{"compound": "Si: the Si(001) surface with 4 Cl added and 2 Si removed, structure c6d978", "method": "PBEsol", "energy from the start [eV]": 0.20}